Simulation summary

We ran DFT (r2SCAN) on tetragonal PtAg3Au4 [No. 139] and found that its electric field gradient Vzz at Pt is -2.90 ×10²¹ V/m², its ηQ(Pt) is 0.00, its electric field gradient Vzz at Au is -5.90 ×10²¹ V/m², its ηQ(Au) is 0.33, its Au quadrupolar coupling magnitude is 78.0 MHz and its highest-frequency Au NQR line is 39.7 MHz.

When rhombohedral La7TcCl12 [No. 148] is calculated with r2SCAN+rVV10, the hole effective mass in the ab plane is 11 mₑ and the mh* along c is 0.55 mₑ.

We ran DFT (r2SCAN) on orthorhombic Ti2IrZn2 [No. 65] and found that its Ir quadrupolar coupling magnitude is 61.8 MHz and its highest-frequency Ir NQR line is 31.8 MHz.

We ran r2SCAN with HSE06 band edges on a gallium vacancy defect in cubic ordered Ga0.875Al0.125P [No. 216] (Wyckoff site 4a, x = 0, y = 0, z = 0) (remark: further charges may be stable) and found that its (3+/+) level relative to the valence band maximum is 0.57 eV and its (3+/+) level's depth below the conduction band minimum is 1.70 eV.

We ran r2SCAN with spin–orbit coupling on orthorhombic Zr3Co [No. 63] and found that its MAE per unit volume is 0.17 MJ/m³ and its magnetic anisotropy energy (MAE) is 0.084 meV per magnetic atom.

When V on Cu's site in SrCuSF [P4/nmm] is calculated with r2SCAN with HSE06 band edges (remark: further charges may be stable), the (2+/+) level relative to the valence band maximum is 0.86 eV and the (2+/+) level's depth below the conduction band minimum is 2.01 eV.

We ran r2SCAN with HSE06 band edges on an antimony-for-germanium substitution in rhombohedral CaGe(BO3)2 [No. 148] (under the most favorable growth conditions for the defect) and found that its E_f(q = +1, EF = E_VBM) is -2.97 eV, its E_f(q = 0, EF = E_VBM) is 1.75 eV and its E_f(q = -1, EF = E_VBM) is 5.86 eV.

When orthorhombic Hf3NiIr2ZnGa2 [No. 38] is calculated with DFT (r2SCAN), the electric field gradient Vzz at Ir is 35.4 ×10²¹ V/m² and the ηQ(Ir) is 0.08.

When orthorhombic AlPSe2S2 [No. 16] is calculated with r2SCAN+rVV10 and r2SCAN, the m*_pol (electron) is 1.6 mₑ and the h⁺ polaron eff. mass is 1.9 mₑ.

We ran DFT (r2SCAN) on tetragonal Sm3Ga2 [No. 140] and found that its energy above hull (E_hull) is 0.0 meV per atom.

When CrGeOS [R3m] is calculated with r2SCAN with spin–orbit coupling, the MAE per unit volume is 0.18 MJ/m³ and the magnetic anisotropy energy (MAE) is 0.067 meV per magnetic atom.

We ran DFT (r2SCAN) on the 197Au Mössbauer spectrum of LaAuO3 [P21/m] and found that its gold quadrupole splitting Δ is 2.10 mm/s, its electric field gradient Vzz at Au is 18.5 ×10²¹ V/m² and its ηQ(Au) is 0.66.